According to r²SCAN, C₁₈CuN₁₈O₁₈Rb₁₇(1 1 1) in C2 has a specific surface energy of 0.2 J/m^2.

At the r²SCAN level, niobium gallium carbide MAX phase(10-10) in P6₃/mmc shows a specific surface energy of 2.0 J/m^2.

At the r²SCAN+U+rVV10 level, O₁₂Sn₂Ti₅(1 0 0) in P2₁/m shows a specific surface energy of 0.1 J/m^2.

According to r²SCAN, Ca₂HfO₄(0 1 0) in Pbam has a specific surface energy of 1.3 J/m^2.

At the r²SCAN level, Cs₄F₉KO₃TiW(1 0 1) in Pm shows a specific surface energy of 0.2 J/m^2.

At the r²SCAN level, N₄ScTi₅(0 1 0) in Pmmm shows a specific surface energy of 2.2 J/m^2.

At the r²SCAN level, Hf₂N₄Zr(0 0 1) in I-42d (remark: may be polar) shows a specific surface energy of 2.1 J/m^2.

According to r²SCAN, AcNi₂Sb₂(0 0 1) in P4mm (no spin) has a specific surface energy of 0.5 J/m^2.

At the r²SCAN level, O₁₂TaWY₅(0 0 1) in P-1 (remark: may be polar) shows a specific surface energy of 1.3 J/m^2.

At the r²SCAN level, Ag₃EuIr₃MgO₃₂S₈(1 1 -1) in C2/m shows a specific surface energy of 0.6 J/m^2.

According to r²SCAN, CdPt₂Ti(0 0 1) in P4/mmm has a specific surface energy of 1.2 J/m^2.

According to r²SCAN, Cd₄O₉Ta₂(10-12) in P-3c1 has a specific surface energy of 1.0 J/m^2.